[DFT (r2SCAN)] CuCoWTi (space group Pm) (remark: doubtful): magnetic moment = 0.18 μ_B/atom
[WC] Cu₂ScLuSi₂ (space group P-6m2), m/n superlattice, m = 2, n = 2 (remark: doubtful: it includes the strain energy of another functional's geometry): E_form = -0.67 eV atom⁻¹
[r2SCAN-L] Cr₂CN (space group P-6m2), m/n superlattice, m = 1, n = 1: density of electronic states g(E) within roughly 0.4 eV on either side of the Fermi level = 0.542 states/eV per atom
[TM] ordered Zr₀.₅Ti₀.₅Ni₂ (space group Cmmm): calculated energy band gap = 0.00 eV